DFT results

With HSE06 hybrid DFT, we obtain for MnV$_{11}$ [Immm] (remark: doubtful: it includes the strain energy of another functional's geometry) a heat of formation of 0.08 eV/atom.
In the lab, PdTe (kotulskite, P63/mmc) shows a formation enthalpy of -37.7 kJ/mol (298.15 K). Calculations on PdTe (palladium monotelluride) [Fm$\bar{3}$m] with DFT (PBEsol) yield a heat of formation of -0.29 eV/atom.
With DFT-LDA, we obtain for AlNi$_{5}$As [P4/mmm] a heat of formation of -0.41 eV/atom.
Calculations on Co$_{2}$Ru$_{3}$Ni [Amm2] with SevenNet-l3i5 (machine-learned potential) yield a heat of formation of 0.13 eV/atom.
With r2SCAN-L, we obtain for ZnNiY$_{2}$ [P4/mmm] a heat of formation of -0.38 eV/atom.
With r2SCAN+rVV10, we obtain for NiPdCo$_{2}$Ru$_{4}$ [Amm2] (remark: doubtful: it includes the strain energy of another functional's geometry) a heat of formation of 0.20 eV/atom.
With DFT-LDA, we obtain for SrW2O6 [C2/m] (remark: doubtful: it includes the strain energy of another functional's geometry) a heat of formation of -2.72 eV/atom.
With BEEF-vdW, we obtain for Pt$_{3}$CoFe$_{4}$ [P4/mmm] (remark: doubtful: it includes the strain energy of another functional's geometry) a heat of formation of -0.14 eV/atom.